Simulation summary

According to r2SCAN, In3Al2Ga2SbAs6 in #8 has a density of 5.080 g/cm³, a mean NN distance of 2.513 Å, a unit-cell edge length a of 18.28 Å, a b lattice parameter of 4.184 Å, a unit cell dimension c of 10.21 Å and a conventional-cell β of 111.9 degrees.
At the r2SCAN level, TiCuAl6 in Cmmm shows a density of 3.655 g/cm³, a mean NN distance of 2.758 Å, a unit-cell edge length a of 5.547 Å, a b lattice parameter of 16.22 Å, a unit cell dimension c of 2.761 Å and a mean bond length between the Ti site and its 12 nearest neighbours of 2.761 Å.
According to r2SCAN, Cd2TeO in #115 has a density of 6.415 g/cm³, a mean NN distance of 2.403 Å, an average distance from Te to its 4 nearest neighbors of 2.790 Å and an average distance from O to its 4 nearest neighbors of 2.274 Å.
According to r2SCAN, RbCuS in #194 has a density of 4.305 g/cm³, a mean NN distance of 2.676 Å, a unit-cell edge length a of 3.986 Å, a unit cell dimension c of 10.15 Å and a mean bond length between the Rb site and its 12 nearest neighbours of 3.426 Å.
According to r2SCAN, NiCo4Pd in #10 has a density of 9.673 g/cm³, a mean NN distance of 2.452 Å, a unit-cell edge length a of 4.351 Å, a b lattice parameter of 2.554 Å, a unit cell dimension c of 6.194 Å and a conventional-cell β of 90.82 degrees.
According to PBEsol, Y2Au2SO3 in #6 has a density of 7.749 g/cm³, a mean NN distance of 2.115 Å, a unit-cell edge length a of 6.243 Å, a b lattice parameter of 3.706 Å, a unit cell dimension c of 6.675 Å and a conventional-cell β of 115.3 degrees.
According to r2SCAN, VCr7 in #200 has a density of 7.364 g/cm³, a mean NN distance of 2.328 Å, a unit-cell edge length a of 4.540 Å, an average distance from Cr to its 12 nearest neighbors of 2.603 Å and an average distance from V to its 12 nearest neighbors of 2.540 Å.
According to r2SCAN, Fr2NaBiH2F4 in I4/mmm has a density of 6.302 g/cm³, a mean NN distance of 2.466 Å, a unit-cell edge length a of 6.544 Å, a unit cell dimension c of 9.303 Å and a mean bond length between the Na site and its 6 nearest neighbours of 2.374 Å.
At the r2SCAN level, In2Se in P-3m1 shows a density of 6.221 g/cm³, a mean NN distance of 2.948 Å, a unit cell dimension c of 5.554 Å and a mean bond length between the Se site and its 6 nearest neighbours of 2.948 Å. Measurements on In2Se (phase not stated) find a density of 6.17 g/cm³.
According to r2SCAN, Li2CaTiO4 in #121 has a density of 3.101 g/cm³, a mean NN distance of 1.926 Å, a unit-cell edge length a of 5.171 Å, a unit cell dimension c of 6.642 Å and a mean bond length between the Ca site and its 8 nearest neighbours of 2.565 Å.
At the r2SCAN level, LaMo2Sn2C in #123 shows a density of 8.255 g/cm³, a mean NN distance of 2.521 Å, a unit-cell edge length a of 4.351 Å, a unit cell dimension c of 6.166 Å and a mean bond length between the Sn site and its 5 nearest neighbours of 2.761 Å.
At the r2SCAN level, Ti2N2O in Cmc21 shows a density of 2.826 g/cm³, a mean NN distance of 1.851 Å, a unit-cell edge length a of 10.06 Å, a b lattice parameter of 6.021 Å, a unit cell dimension c of 5.421 Å and a mean bond length between the Ti site and its 4 nearest neighbours of 1.886 Å.
According to PBEsol, K2CdSnBi2 in #156 has a density of 5.104 g/cm³, a mean NN distance of 3.150 Å, a unit-cell edge length a of 4.774 Å, a unit cell dimension c of 11.99 Å and a mean bond length between the Cd site and its 3 nearest neighbours of 2.795 Å.
At the r2SCAN level, InGa3P2Bi2 in #115 shows a density of 6.190 g/cm³, a mean NN distance of 2.558 Å, a unit-cell edge length a of 4.208 Å, a unit cell dimension c of 12.18 Å and a mean bond length between the Bi site and its 4 nearest neighbours of 2.761 Å.
According to r2SCAN, CaAu2P4 in #139 has a density of 6.338 g/cm³, a mean NN distance of 2.465 Å, a unit-cell edge length a of 6.276 Å, a unit cell dimension c of 7.423 Å and a mean bond length between the Au site and its 4 nearest neighbours of 2.428 Å.
According to r2SCAN, Pt3Cd in Pm-3m has a density of 18.03 g/cm³, a mean NN distance of 2.832 Å, a unit-cell edge length a of 4.005 Å and a mean bond length between the Cd site and its 12 nearest neighbours of 2.832 Å. Experimentally, it has a = 3.977 Å (α', ordered Cu3Au type).